Calculated properties

With transition-state theory on ωB97M-V//r²SCAN+rVV10, we obtain for the reaction PH3(g) → PH2* + H* (dissociative adsorption) at two neighbouring top atoms (bare C and bare C) on otherwise H-covered (000$\bar{1}$) surface of 4H-SiC (periodic surface cell, 0.98 nm²) (remark: r2SCAN+rVV10 missed its lab check on barriers; a spin crossing wasn't calculated) a log10[k(1100 °C)/s⁻¹], starting from the adsorbed state of 12.3, a log10[k(1350 °C)/s⁻¹], starting from the adsorbed state of 12.3 and a log10[k(1600 °C)/s⁻¹], starting from the adsorbed state of 12.3.
Calculations on the reaction O-H* + O-Sn(OH)3* → (O)2Sn(OH)2* + H2O (condensation; following O-H* + SnCl4 → O-SnCl3* + HCl and then O-SnCl3* + H2O → O-SnCl2(OH)* + HCl and then O-SnCl2(OH)* + H2O → O-SnCl(OH)2* + HCl and then O-SnCl(OH)2* + H2O → O-Sn(OH)3* + HCl; the grafted Sn is bonded to one O and one OH of the surface) on amorphous SiO$_2$ with a surface OH density of 4.1 nm⁻² (slab area 1.45 nm² per cell) with transition-state theory on HSE06-D3(BJ)//r²SCAN+rVV10 with a CCSD(T) cluster correction (remark: not checked against measurements; one patch of a glass that a learned potential made) yield a decimal log of the per-second rate constant for surmounting the reaction barrier at 100 °C of 7.0, a decimal log of the per-second rate constant for surmounting the reaction barrier at 200 °C of 8.1, a decimal log of the per-second rate constant for surmounting the reaction barrier at 300 °C of 8.9 and a decimal log of the per-second rate constant for surmounting the reaction barrier at 400 °C of 9.4.
Calculations on the ligand transfer F* + AlH(CH3)2 → H* + AlF(CH3)2, which hands H to a top Zr atom (originally bonded to 5 F and 3 O) on fluorine-terminated m-ZrO$_2$($\bar{1}$11) with a F surface density of 18.0 nm⁻² (1.33 nm^2 surface supercell) with transition-state theory on HSE06-D3(BJ)//r²SCAN+rVV10 (remark: r2SCAN+rVV10 missed its lab check on barriers; a higher saddle may lie on the way; a lower path may exist; the products lie above the transition state; the saddle may be that of another motion; the starting site has a lower form; the surface is metastable, as it has a lower form) yield a log10 of the kinetic constant in s⁻¹ for the adsorbed molecule passing over the barrier at 150 °C of 3.7, a log10 of the kinetic constant in s⁻¹ for the adsorbed molecule passing over the barrier at 250 °C of 5.4 and a log10 of the kinetic constant in s⁻¹ for the adsorbed molecule passing over the barrier at 350 °C of 6.5.
With transition-state theory on ωB97M-V//r²SCAN+rVV10, we obtain for the reaction CH3* + H* → CH4(g) (recombinative desorption) at two bonded surface atoms (Ga-CH3 and Sb-H) on otherwise clean GaAs(110) (1.35 nm² cell) (remark: r2SCAN+rVV10 missed its lab check on barriers) a log10 of k in 1/s for the activated step at a temperature of 400 °C of 1.8, a log10 of k in 1/s for the activated step at a temperature of 550 °C of 3.8 and a log10 of k in 1/s for the activated step at a temperature of 700 °C of 5.2.
Calculations on the etch step (*N)2(*NH)SiF + HF(g) → (*N)2SiF2···*NH2 (HF adding across the Si-N back bond (to *NH); biaxially strained by +2%) on β-Si$_3$N$_4$(0001) with a mixed termination of 6.0 NH$_2$ nm⁻² and 6.0 NH nm⁻² (supercell cross-section 1.56 nm²) with transition-state theory on rev-vdW-DF2//r²SCAN+rVV10 (remark: r2SCAN+rVV10 missed its lab check on barriers; a higher saddle may lie on the way) yield a log base 10 of the per-second reaction rate constant of the adsorbed species at 25 °C of -10.1, a log base 10 of the per-second reaction rate constant of the adsorbed species at 250 °C of -0.4 and a log base 10 of the per-second reaction rate constant of the adsorbed species at 600 °C of 4.7.
Calculations on the etch step (*Si)2(*SiBr)SiBr + H2O(g) + H2O(g) → (*Si)2(*SiBr)Si(OH) + HBr(g) + H2O(g) (H2O replacing Br, with a second H2O as the proton's relay) on Si(100)(2×1) with two Br atoms per dimer (one on each Si) (supercell cross-section 1.18 nm²) with transition-state theory on HSE06-D3(BJ)//r²SCAN+rVV10 (remark: r2SCAN+rVV10 missed its lab check on barriers; the products lie above the transition state) yield a log base 10 of the per-second reaction rate constant of the adsorbed species at 25 °C of -2.4, a log base 10 of the per-second reaction rate constant of the adsorbed species at 250 °C of 1.9 and a log base 10 of the per-second reaction rate constant of the adsorbed species at 600 °C of 4.1.
Calculations on the reaction AsH2C(CH3)3(g) → AsHC(CH3)3* + H* (dissociative adsorption) at two atoms of one trimer (bare As and bare As) on (2×2) reconstruction of clean InAs(111)B (periodic surface cell, 1.92 nm²) with transition-state theory on HSE06-D3(BJ)//r²SCAN+rVV10 (remark: r2SCAN+rVV10 missed its lab check on barriers) yield a log10[k(400 °C)/s⁻¹], starting from the adsorbed state of -1.7, a log10[k(550 °C)/s⁻¹], starting from the adsorbed state of 1.0 and a log10[k(700 °C)/s⁻¹], starting from the adsorbed state of 2.8.
With transition-state theory on rev-vdW-DF2//r²SCAN+rVV10, we obtain for the reaction O-H* + O-AlMeCl* → (O)2AlCl* + CH4 (later ligand exchange; following O-H* + AlMe2Cl → O-AlMeCl* + CH4; the grafted Al is bonded to one O and two OH of the surface) on amorphous Ta2O5 with 4.7 OH per nm² (1.27 nm² cell) (remark: r2SCAN+rVV10 missed its lab check on barriers; one patch of a glass that a learned potential made) a log10 of k in 1/s for the activated step at a temperature of 100 °C of 3.1, a log10 of k in 1/s for the activated step at a temperature of 200 °C of 4.9, a log10 of k in 1/s for the activated step at a temperature of 300 °C of 6.1 and a log10 of k in 1/s for the activated step at a temperature of 400 °C of 7.0.